Simulation summary

Task: estimate the HSE06@PBE result for an ordered In0.5Al0.5P(11-20) slab [No. 156] (d_slab = 6.0 Å).
Answer: EA 4.2 eV

Q: What does MACE-MPA-0 (machine-learned potential) give for a SiO2(010) slab [No. 9] (d_slab = 8.7 Å)?
A: The surface energy is 1.7 J/m².
Measurements on SiO2 (phase not stated) find a mean surface energy of 0.287 J/m².

Task: estimate the GFN1-xTB (tight binding) result for 3R-MoSeS [No. 160] (remark: doubtful: it relaxed to a cell whose proportions differ from the given one's by over 8%).
Answer: B0 50 GPa

Task: estimate the HSE06@PBE result for a two-dimensional crystal of ordered W0.5Mo0.5Se2 [No. 59] (2L).
Answer: EA 3.5 eV